Calculations on Ni<sub>3</sub>In<sub>2</sub>Sb (P-3m1) with r2SCAN yield an energy above competing phases of 58 meV/atom.
With r2SCAN, we obtain for TaRu<sub>2</sub>Zn (Fm-3m) a density of 12.86 g/cm³, an energy above competing phases of 8 meV/atom, a cohesive energy of 5.90 eV/atom and a states at Fermi level of 0.83 per eV per atom.